First-principles data

When NaCdIrH6 in F-43m (at 5 GPa) is calculated with HISS+SOC, the average volume per atom is 8.6 Å3/atom.

When the Ti-Pt-Au compound TiPtAu2 in No. 123 is calculated with PBEsol (remark: doubtful: two programs disagree under PBEsol), the average DOS within approximately ±0.2 eV of the Fermi level is 1.307 states/eV per atom, the maximum site-projected spin moment is 0.972 μ_B, the in-plane Drude plasma frequency is 4.049 eV, the Drude plasma energy ħω_p along the c axis is 3.121 eV, the direction-averaged ρλ is 11.24 10⁻¹⁶ Ω m² and the resistivity–mean free path product in the basal plane is 10.19 10⁻¹⁶ Ω m².

When the barium aluminum gallium silicide BaAlGa2Si in No. 107 is calculated with HSE06, the compression modulus is 58 GPa.

We ran GAM on the rubidium silver sulfide RbAgS in No. 194 (remark: doubtful) and found that its static relative permittivity is 13.4.

When α′-InAg3 in No. 221 (applied [001]–[110] shear of +2.25%) is calculated with r2SCAN (remark: doubtful), the strain-induced change in total energy is 0.072 meV atom⁻¹.

When Ag2Zn4AlSi in P-6m2 is calculated with PBEsol, the average DOS within approximately ±0.2 eV of the Fermi level is 0.299 states/eV per atom.

We ran r2SCAN on Li2K2SeTe in No. 99 and found that its lowest q = 0 optical phonon frequency ν_opt (minus sign if imaginary) is 80.16 cm-1, its direction-averaged optical dielectric constant is 3.927, its n_avg (long-wavelength limit, mean over directions) is 1.982 and its birefringence Δn (ne − no) is -0.053.

When the strontium magnesium titanium oxide SrMg2Ti2O7 in No. 44 (at p = 4 GPa) is calculated with PBEsol (remark: without LO-TO splitting), the maximum zone-center phonon frequency (no LO-TO splitting) is 799 cm-1.

We ran HSE06+D3(BJ) on Zr3SSe5 in No. 156 and found that its lowest q = 0 optical phonon frequency ν_opt (minus sign if imaginary) is 28.24 cm-1.

We ran LDA on the W-Al compound WAl in No. 129 and found that its lowest q = 0 optical phonon frequency ν_opt (minus sign if imaginary) is 154.2 cm-1.

We ran PBEsol on Co2InGe2 in P-3m1 and found that its stiffness matrix element C33 is 355.5 GPa, its stiffness matrix element C44 is 48.01 GPa, its direction-averaged Drude plasma frequency is 3.563 eV, its in-plane Drude plasma frequency is 4.019 eV, its Drude plasma energy ħω_p along the c axis is 2.406 eV and its direction-averaged ρλ is 18.54 10⁻¹⁶ Ω m².

We ran r2SCAN on PbSiS2Se2 in No. 5 and found that its mean distance d_avg of the 4 nearest atoms from the Pb site is 2.611 Å.